DFT results

Task: estimate the hybrid DFT (HSE06) result for Lu2OSeF2 (#166) (on the lattice of La2OSeF2).
Answer: calculated electronic band gap 2.60 eV

Q: What does HISS give for WCaO4 (#88)?
A: The calculated electronic band gap is 6.71 eV.

Task: estimate the DFT-LDA result for SnB2TiS6 (R-3) (+1% biaxial strain in the (0001) plane, other dimensions held) (remark: doubtful: the gap is so narrow that the bands may be crossed or inverted).
Answer: calculated electronic band gap 0.04 eV

As measured, unstrained HgO (montroydite, Pnma) has a band gap of 1.9 eV.
Task: estimate the HSE12 result for montroydite (HgO) (Pnma) (+3.38% shear strain between [100] and [001]).
Answer: calculated electronic band gap 2.99 eV

Task: estimate the hybrid DFT (HSE06) result for Sc2YLi3S3Te3 (#157).
Answer: calculated electronic band gap 2.04 eV

Task: estimate the SCAN+rVV10 result for PbHfSe3Te (#156) (+1.6% biaxial strain in the (0001) plane).
Answer: calculated electronic band gap 0.00 eV

Task: estimate the DFT (r2SCAN) result for SnZn2SiAs4 (#121) (-0.8% biaxial strain in the (001) plane).
Answer: calculated electronic band gap 0.42 eV

Task: estimate the DFT (r2SCAN) result for Cs2P2SO5 (#44).
Answer: calculated electronic band gap 4.75 eV

Q: What does hybrid DFT (HSE06) give for Al4Ir5RuMo2 (#139) (+1.6% uniaxial strain along [100])?
A: The calculated electronic band gap is 0.00 eV.

Q: What does hybrid DFT (HSE06) give for Zn2Mg3O5 (#12) (+0.75% biaxial strain in the (010) plane)?
A: The calculated electronic band gap is 4.31 eV.

Task: estimate the hybrid DFT (HSE06) result for Au3FrSe2 (#12).
Answer: calculated electronic band gap 2.44 eV

Task: estimate the AM05 result for NbSiP (P4/nmm).
Answer: calculated electronic band gap 0.00 eV

Q: What does hybrid DFT (HSE06) give for GaNaSTe (#9)?
A: The calculated electronic band gap is 2.93 eV.

Q: What does HISS give for AlPtSr2 (#160) (+2% uniaxial strain along [11-20], other dimensions held)?
A: The calculated electronic band gap is 0.00 eV.

Q: What does evGW0@r2SCAN give for cristobalite-type BAsO4 (-2.4% biaxial strain in the (110) plane)?
A: The calculated electronic band gap is 8.37 eV.

Task: estimate the hybrid DFT (HSE06) result for ZnBeS2 (#115) (+1.5% biaxial strain in the (001) plane).
Answer: calculated electronic band gap 4.17 eV

Task: estimate the HSE06+D3(BJ) result for Bi3AsO4F4 (#1).
Answer: calculated electronic band gap 4.56 eV

Task: estimate the hybrid DFT (HSE06) result for GaNaFr2Cl5F (#107).
Answer: calculated electronic band gap 4.46 eV

Q: What does DFT (r2SCAN) give for HPbSeCl (#12) (+3% biaxial strain in the (001) plane)?
A: The calculated electronic band gap is 2.06 eV.

Task: estimate the TASK result for GaInCdTe2S2 (#1) (on the lattice of ZnInGaTe2S2).
Answer: calculated electronic band gap 2.17 eV

Q: What does TM give for TiTaSi4 (#38)?
A: The calculated electronic band gap is 0.00 eV.

Task: estimate the DD-RSH-CAM result for TaNS (#12).
Answer: calculated electronic band gap 2.25 eV

Task: estimate the hybrid DFT (HSE06) result for VCs3O4 (#44) (on the lattice of Tl3VO4).
Answer: calculated electronic band gap 5.54 eV

Q: What does DSH give for tetragonal copper nitroprusside (CuFeC5N6O) (+1.2% biaxial strain in the (001) plane)?
A: The calculated electronic band gap is 6.51 eV.

Q: What does DFT (r2SCAN) give for Ge2STe (#8) (-0.5% biaxial strain in the (001) plane) (remark: doubtful: it relaxed to a cell whose proportions differ from the given one's by over 8%)?
A: The calculated electronic band gap is 0.70 eV.

When SiSe2 (phase not stated) at ambient pressure is measured, the band gap is 2.4 eV.
Q: What does hybrid DFT (HSE06) give for SiSe2 (#122) (at 1.5 GPa)?
A: The calculated electronic band gap is 3.30 eV.

Q: What does r2SCAN50 give for GaIn3P3As (#6) (-2.25% biaxial strain in the (001) plane, other dimensions held)?
A: The calculated electronic band gap is 3.72 eV.

Q: What does hybrid DFT (HSE06) give for RuLiSb2O6 (#146) (on the lattice of LiRuBi2O6) (remark: doubtful: a missing or small moment may come from starting with too little spin, or none)?
A: The calculated electronic band gap is 0.00 eV.

Q: What does rev-vdW-DF2 give for Pb7SnNi2 (#5)?
A: The calculated electronic band gap is 0.00 eV.

Task: estimate the hybrid DFT (HSE06) result for AlScMgO4 (#74).
Answer: calculated electronic band gap 5.95 eV

Q: What does DFT-LDA give for CoMo3 (Immm) (+1% uniaxial strain along [001])?
A: The calculated electronic band gap is 0.00 eV.

Q: What does hybrid DFT (HSE06) give for GaNbY (#129) (on the lattice of YNbSi)?
A: The calculated electronic band gap is 0.00 eV.